HSE06+D3 gives In2S2Se (R-3m) a min. optical phonon freq. at Γ (imag. as negative) of -66.94 cm⁻¹.

HSE predicts that AlFeRh2 (P4/mmm, tetragonal) has a min. optical phonon freq. at Γ (imag. as negative) of 154.3 cm⁻¹.

GGA-PBEsol gives AgBMg2O4 (I-42m, tetragonal) a min. optical phonon freq. at Γ (imag. as negative) of 116.5 cm⁻¹.

r²SCAN predicts that Ga3Hf2Zr (Cmmm, orthorhombic) (+1.5% (001) biaxial strain) has a min. optical phonon freq. at Γ (imag. as negative) of 104.8 cm⁻¹.